First-principles data

According to DSH, the neutral Pt(Ti) defect in tetragonal ZrTiPt2Si2 (No. 115) (48-atom cell) has a theoretical largest gap near EF of 0.488 eV and a theoretical occupied-unoccupied gap of 0.373 eV.

At the r2SCAN+rVV10 level, Pt substituting for Ni in a sheet of NiS2 (1 in 8) shows a theoretical largest gap near EF of 1.082 eV and a theoretical occupied-unoccupied gap of 1.082 eV.

At the HSE06 level, the As(P) defect (site 4 of 4) in triclinic Ge4RuP4 (No. 1) (1 in 16) shows a theoretical largest gap near EF of 1.899 eV and a theoretical occupied-unoccupied gap of 1.899 eV.

At the r2SCAN+D4 level, the F(O) defect in orthorhombic BaP2O4H4 (No. 68) (1 in 16) shows a theoretical largest gap near EF of 2.413 eV and a theoretical occupied-unoccupied gap of 2.000 eV.